Computed values

Task: estimate the r2SCAN with HSE06 band edges result for antisite magnesium on the barium sublattice in BaMg(CO₃)₂ (barium magnesium carbonate) in R3̄, rhombohedral (growth conditions most conducive to defect formation) (remark: further charges may be stable).
Answer: formation energy with Fermi level at valence band top (charge +1) 0.63 eV and formation energy with Fermi level at valence band top (charge 0) 2.05 eV

Task: estimate the r2SCAN+rVV10 with HSE06 band edges result for a germanium-site vacancy in MgGeTe₂ in R3̄m, rhombohedral (growth conditions most conducive to defect formation) (remark: further charges may be stable; Its formation energy is below zero at every Fermi level, so either the crystal takes up this defect in bulk, or a competing phase that would limit it isn't listed).
Answer: formation energy with Fermi level at valence band top (charge 0) -0.16 eV, formation energy with Fermi level at valence band top (charge -1) -0.15 eV and formation energy with Fermi level at valence band top (charge -2) -0.15 eV

Task: estimate the r2SCAN+rVV10 with HSE06 band edges result for a substitutional oxygen impurity at the tellurium site in Cs₂Te₂ in Pbam, orthorhombic (growth conditions most conducive to defect formation) (remark: further charges may be stable).
Answer: formation energy with Fermi level at valence band top (charge +1) 1.15 eV and formation energy with Fermi level at valence band top (charge 0) 1.43 eV

Q: What does r2SCAN with HSE06 band edges give for N on O's site in brownmillerite Sr2In2O5 in Ima2 (site 4b at 0.25 0.62 0.39, in the growth that favours it most)?
A: The formation energy with Fermi level at valence band top (charge +2) is 3.46 eV, the formation energy with Fermi level at valence band top (charge 0) is 2.68 eV and the formation energy with Fermi level at valence band top (charge -1) is 3.59 eV.